Calculated properties

[ωB97M-V/C-PCM//B3LYP-D4] NH2O⁻-mediated Si–O bond scission in the SiO2 model cluster Si(OH)F2-OSiH3 in water, extra explicit waters: 3, etchant: 1 M, mechanism: associative (remark: this method missed its lab check): free energy of the product complex with respect to the isolated reactants at 25 °C = -43.2 kJ mol⁻¹
[HSE06 on r2SCAN geometries] amorphous In-Ga-O with In:Ga = 1:2, In atom (neighbours O at 2.06, 2.07, 2.09, 2.33 and 2.40 Å; nearest metal Ga at 3.06 Å; 2.02 Å from the defect) at an O vacancy (charge +1; the missing O was bonded to 1 In and 2 Ga; nearest metals Ga at 1.8 Å, Ga at 1.9 Å, In at 2.0 Å, Ga at 3.0 Å and Ga at 3.3 Å) (remark: not checked against measurements; a learned potential made the glass; this method's Ga and In couplings were 30 to 70% too small in two measured radicals; the isotropic part lacks core polarization; this form is never the stable one in HSE06): isotropic part of the ¹¹⁵In hyperfine tensor = 869 MHz, principal ¹¹⁵In hyperfine coupling constant of least magnitude = 841 MHz, ¹¹⁵In hyperfine coupling tensor principal component (intermediate in magnitude) = 845 MHz, A_max(¹¹⁵In) (hyperfine principal value of largest magnitude) = 920 MHz
[r2SCAN with semicore states] a-In–Ga–Zn–O with cation ratio In:Ga:Zn = 2:2:1, 28 In atoms, no defects, quench #4 (remark: such values missed their lab check, which had only other elements; a learned potential made the glass): average magnitude of the ¹¹⁵In quadrupole coupling constant C_Q over all In atoms = 248 MHz, mean absolute ¹¹⁵In quadrupolar coupling constant C_Q over the 14 sites coordinated by 5 O atoms = 240 MHz, mean absolute ¹¹⁵In quadrupolar coupling constant C_Q over the 12 sites coordinated by 6 O atoms = 245 MHz
[HSE06 on r2SCAN geometries] amorphous InGaZnO4, O atom (bonded to 1 In, 2 Ga and 1 Zn; 2.67 Å from the defect) at an O vacancy holding two H (charge +2; as one H on metal and a hydroxyl; the missing O was bonded to 1 In, 1 Ga and 1 Zn; nearest metals Zn at 1.9 Å, Ga at 2.0 Å, In at 2.5 Å, Ga at 2.7 Å and Ga at 3.1 Å) (remark: such values missed their lab check; a learned potential made the glass; the sign means little, as η is near 1): ¹⁷O quadrupolar coupling constant C_Q = -1.76 MHz
[ωB97M-V//r2SCAN+rVV10] SiOCH model surface of methylated a-SiO2 (2.8 Si-CH3/nm², 1.4 OH/nm²), inhibitor layer of butanoic acid (bound by nPrCOOH + OH* → C4H7O2* + H2O), slab cell with a surface area of 1.45 nm² (remark: r2SCAN+rVV10 missed its lab check on layers' densities and losses; another form might fill its gaps; one patch of a glass that a learned potential made; the slab may have a lower form): reaction energy per newly adsorbed molecule as the surface density rises from 0 to 0.7 molecules/nm² = -0.21 eV, reaction energy per newly adsorbed molecule as the surface density rises from 0.7 to 1.4 molecules/nm² = 0.68 eV
[RPA@PBEsol//r2SCAN+rVV10] Si(100)-(2×1) with one Cl on each dimer atom and adsorbed HfCl4, 0.85 intact molecules per nm² (remark: not checked against measurements): Ead (negative values indicate attraction to the surface) = -0.28 eV
[transition-state theory with Eckart tunneling on PBE0-D3(BJ)//ωB97X-D3(BJ)] reaction of MoOCl3 with SiH4 to form MoO(SiH3)Cl2 and HCl in the gas phase (remark: not checked against measurements): log₁₀[k∞(100 °C)/(cm³ molec⁻¹ s⁻¹)] = -26.3, log₁₀[k∞(200 °C)/(cm³ molec⁻¹ s⁻¹)] = -23.5, log₁₀[k∞(300 °C)/(cm³ molec⁻¹ s⁻¹)] = -21.7, log₁₀[k∞(400 °C)/(cm³ molec⁻¹ s⁻¹)] = -20.3
[transition-state theory on HSE06-D3(BJ)//r2SCAN+rVV10] a-Si3N4 with 4.3 NH2/nm² and 4.3 NH/nm², reaction [CHO2]* + MoCl5 → Cl* + [CHO2]MoCl4 at a full inhibitor layer of HCOOH (bound by HCOOH + NH2* → CHO2* + NH3; 4.3 per nm²), less one molecule per cell,, cell footprint 1.16 nm², gas pressure set to 10 Pa (remark: not checked against measurements; an unconfirmed saddle; its edge-sharing tetrahedra may be unusually reactive; one patch of a glass that a learned potential made; the separated products may be too high; the slab has a lower form; with estimated vibrations): log10 of the net rate per site in s⁻¹ at 250 °C, for this reaction in the absence of competing ones = -5.3, log10 of the net rate per site in s⁻¹ at 400 °C, for this reaction in the absence of competing ones = -4.2, log10 of the net rate per site in s⁻¹ at 550 °C, for this reaction in the absence of competing ones = -3.5
[r2SCAN+rVV10] polar Pca2₁ phase of ZrO2 with 6.25 cat.% Ce, (001)-oriented film at +1% epitaxial strain, biaxial, one Zr30Ce2O64 special quasirandom structure, uniform switching in which polar layers become spacers and vice versa: mean anion–cation relative displacement = 0.535 Å, mean effective charge of an anion over its switching displacement = -1.92 e
[r2SCAN+rVV10] free-standing (011) slab of polar orthorhombic (Pca21) ZrO2 with 8 cation layers, 1 adsorbed H2O per face in a 38 Å² cell, negative face given 1 H⁺ taken from the positive face, polar direction c (remark: not checked against measurements): mean bond length of oxygen with 2 cation neighbours on the positively polarised face = 1.99 Å, avg. Bader charge of O (CN = 2, +P surface) = -1.26 e, mean bond length of oxygen with 3 cation neighbours on the positively polarised face = 2.11 Å, avg. Bader charge of O (CN = 3, +P surface) = -1.30 e, mean metal–OH distance for OH bonded to 1 metal atom at the positive polar face = 1.94 Å, ⟨q_Bader⟩ for OH coordinated by 1 cation on the positive polar face = -0.64 e
[r2SCAN + defect scattering theory] dizirconium silicide in I4/mcm, carbon atom occupying a silicon lattice site (C_Si) (remark: not checked against measurements): orientationally averaged specific residual resistivity (dilute limit) = 7.16 μΩ cm per at.%, residual resistivity increase per at.% of defects along [100], dilute limit = 8.25 μΩ cm per at.%, dilute-limit defect resistivity per at.% for current along c = 4.97 μΩ cm per at.%
[ωB97M-V/SMD//B3LYP-D4 with no outer waters] [AsO2(H3SiO4)(OH)]- in aqueous media, tetrahedral, singlet, ligand bound by 1 O, protonated at O ×3; ligand, in any protonation state: silicate: HOMO level = -10.446 eV, LUMO level (possibly a diffuse orbital) = 0.557 eV, continuum solvation free energy ΔG_solv = -310.4 kJ mol⁻¹, magnitude of the dipole moment with the center of mass as origin = 8.05 D
[r2SCAN+rVV10] rutile TiO2 with 2 Lu_Ti and 1 V_O per 16-f.u. cell, minimum-energy configuration among those examined, symmetry P1, at zero applied stress (remark: not checked against measurements; the rutile cell can't hold a distortion that may lower it): ECN of Lu = 6, max. Lu displacement from ideal site = 0.17 Å, max. O displacement from ideal site = 0.29 Å
[r2SCAN on r2SCAN+rVV10 geometries] clean α-Al2O3(0001) slab, surface Al atom (bonded to 3 O, and to C of the adsorbate; 0.6 Å above the adsorbate-free surface's top heavy atom) beside reacted AlHMe2 (split into CH3Al (on O), H (on Al) and CH3 (on Al)), coverage = 0.73/nm2 (remark: other products may be lower): ground-state q_Bader(Al) = 2.43 e, net Bader charge of the core-ionized aluminum atom, core-hole charge included = 2.79 e
[r2SCAN+rVV10] free-standing (100) film of 3 cation layers cut from body-centred tetragonal (P42/mnm) GaN, pristine surface, indexed using lattice parameters 5.5, 5.5 and 3.2 Å (remark: not checked against measurements): out-of-plane distance between metal-ion layers 1 and 2, numbered from each free surface and averaged over the two = 2.590 Å
[DFT (LDA)] anatase TiO2 with 2 Al for Ti and 1 O vacancy in 8 formula units, lowest arrangement found, (101) film at -2% biaxial strain, space group P1, the ideal anatase cell's axes (remark: not checked against measurements; the anatase cell is partly reconstructed; functionals give different space groups; for one orientation of the dopants): cell parameter a = 3.396 Å, b lattice parameter = 3.506 Å, unit cell parameter c = 10.367 Å, Vf.u. = 30.01 Å^3, largest departure of a unit-cell angle from 90° = 13.2 °
[LAK ΔSCF on r2SCAN geometries] a-In–Ga–Zn–O with cation ratio In:Ga:Zn = 1:4:1, O atom (of a hydroxyl; neighbours Ga at 1.94 Å (which has 4 O), Zn at 2.04 Å (4 O); H at 0.970 Å; 0.97 Å from the defect) at interstitial H (charge +1; as a hydroxyl; nearest metals Ga at 2.5 Å, Zn at 2.5 Å, In at 3.0 Å, Ga at 3.4 Å and In at 3.4 Å) (remark: a learned potential made the glass; without the cell's charged background, about 0.2 eV higher per unit of positive charge): core-electron binding energy shift ΔCEBE of O 1s from the O mean in the defect-free film = 1.93 eV
[DFT-r2SCAN] rock-salt titanium carbide in Fm-3m, oxygen interstitial (O_i), ground-state configuration along the migration path (remark: not checked against measurements): minimum principal component of the elastic dipole tensor (positive = expansive) = 5.0 eV, intermediate principal elastic dipole component (sign convention: positive = expansive) = 5.0 eV, elastic dipole tensor, max. principal value (> 0 for expansion) = 25.1 eV
[PBE0-D3(BJ)//ωB97X-D3(BJ)] gaseous P(SiH3), name: (silyl)phosphorus (remark: the singlet is spin-contaminated, so the true gap is probably about twice this): E(singlet) − E(triplet) = 0.32 eV
[transition-state theory on optB88-vdW//r2SCAN+rVV10] clean molybdenum (110) surface, bis(cyclopentadienyl)dihydridomolybdenum adsorbed on a full inhibitor layer of butanethiol (bound by BuSH → C4H9S* + ½ H2; 5.9 per nm²), less one molecule per cell,, slab cell with a surface area of 1.54 nm² (remark: not checked against measurements; with estimated vibrations): log10 k_des (k_des in s⁻¹) for desorption of the intact molecule at 150 °C = 9.8, log10 k_des (k_des in s⁻¹) for desorption of the intact molecule at 250 °C = 11.2, log10 k_des (k_des in s⁻¹) for desorption of the intact molecule at 350 °C = 12.1
[DFT-r2SCAN] amorphous Ga-Zn-O with Ga:Zn = 1:2, Ga atom (with a share of the trapped electrons; neighbours O at 1.82, 2.00 and 2.01 Å; H at 2.18 Å; nearest metal Ga at 2.46 Å; 1.61 Å from the defect) at an O vacancy holding one H (charge -1; as H on metal; the missing O was bonded to 2 Ga and 1 Zn; nearest metals Ga at 1.6 Å, Ga at 1.7 Å, Zn at 2.1 Å, Zn at 2.6 Å and Zn at 3.5 Å) (remark: such values missed their lab check; a learned potential made the glass; metals trap two of the electrons, and in HSE06 such forms are almost never as stable as charge +1): ⁷¹Ga quadrupolar coupling constant C_Q = -32.5 MHz, EFG asymmetry parameter η = 0.74
[a collision-limit estimate on CCSD(T)//PBE0-D3(BJ)] gas-phase reaction ZnCl2 → ZnCl + Cl (remark: not checked against measurements): log₁₀ of the upper-bound high-pressure-limit rate coefficient in s⁻¹ at 200 °C = -30.6, log₁₀ of the upper-bound high-pressure-limit rate coefficient in s⁻¹ at 300 °C = -22.3, log₁₀ of the upper-bound high-pressure-limit rate coefficient in s⁻¹ at 400 °C = -16.5
[scalar-relativistic ωB97M-V] P + Hg system (two neutral atoms in free space), ΔE = E_pair − ΣE_atom, lowest electronic state identified (remark: not checked against measurements): interatomic potential at 0.25 Å = 11085.7 eV, interatomic potential at 0.3 Å = 7105.2 eV, interatomic potential at 0.35 Å = 4787.7 eV, interatomic potential at 0.4 Å = 3335.2 eV, interatomic potential at 0.45 Å = 2371.1 eV, interatomic potential at 0.5 Å = 1720.5 eV
[LAK on r2SCAN+rVV10 geometries] Re-substituted 2H-MoTe2 (P63/mmc, 4.17% of Mo replaced, N_Re = 5.4×10²⁰ cm⁻³), bulk layered crystal, periodic array of neutral dopants, at the undoped r2SCAN+rVV10 lattice, site symmetry mm2, no spin-orbit coupling (remark: not checked against measurements; another form is close in energy, and other methods may prefer it): total magnetization per dopant atom = 1 μB, magnetic moment of the rhenium atom = 0.73 μB, magnetic moment μNN on the neighbors of Re = -0.06 μB